DFT results

formula & symmetry & case & functional & remark & result \\
\hline
monoclinic barium calcium fluoride BaCa$_{2}$F$_{8}$ & C2/m & - & r²SCAN & has imaginary modes & lowest phonon frequency ω$_{min}$ (imaginary shown as negative) -122 1/cm; maximum phonon wavenumber 630 1/cm \\
tetragonal ordered SrSnAs$_{0.5}$P$_{0.5}$ & P4mm & - & PBEsol with spin–orbit coupling & - & ρ (I ∥ a) at 300 K 30 micro-ohm cm; resistivity parallel to c at 300 K 120 micro-ohm cm \\
tetragonal TaLaNaKO$_{5}$ & P4/nmm & calculated at 300 K & r²SCAN & - & κ$_{L}$,a 3.0 W/m-K; phonon thermal conductivity along b 3.0 W/m-K; LTC along the c-axis 1.9 W/m-K \\
orthorhombic erbium copper oxide Er$_{2}$Cu$_{2}$O$_{5}$ & Pna2$_{1}$ & - & r2SCAN and HSE06 & - & strongest IR peak position 421 1/cm; infrared intensity I$_{IR}$ of the strongest IR-active phonon 1379 km/mol; IR intensity summed over all modes 5552 km/mol; highest longitudinal-optic (LO) polar mode frequency 647 1/cm \\
trigonal AlSrIO$_{6}$ & P$\bar{3}$1c & calculated at 600 K & r²SCAN & - & ω at 50% κ$_{ph}$ accumulation (100 nm grains) 86 1/cm; ω at 90% κ$_{ph}$ accumulation (100 nm grains) 289 1/cm \\
rhombohedral K$_{3}$B$_{12}$H$_{12}$I & R$\bar{3}$m & valence-band holes & HSE06 with spin–orbit coupling & - & (S²σ/τ)_max at T = 300 K 11 ×10¹⁰ W/(m K² s); (S²σ/τ)_max at T = 600 K 10 ×10¹⁰ W/(m K² s); (S²σ/τ)_max at T = 900 K 9.3 ×10¹⁰ W/(m K² s) \\
D0a Ni$_{3}$Nb & - & - & r²SCAN & - & plasma energy ħω_p 3.5 eV; rms Fermi velocity 0.29 ×10⁶ m/s; Allen–Dynes logarithmically averaged phonon energy 20 meV; coupling-weighted RMS phonon energy 22 meV; λ⟨ω²⟩ 150 meV²; phonon energy ħω where cumulative λ(ω) reaches λ/2 22 meV \\
monoclinic barium nickel oxide Ba$_{2}$Ni$_{3}$O$_{8}$ & C2/m & calculated at 600 K & r2SCAN+U & - & lattice thermal conductivity along the a axis within a single 100 nm grain 2.5 W/m-K; intragranular κ$_{lat}$ along the b axis (grain size 100 nm) 3.5 W/m-K; intragrain lattice thermal conductivity along c for a grain size of 100 nm 4.4 W/m-K \\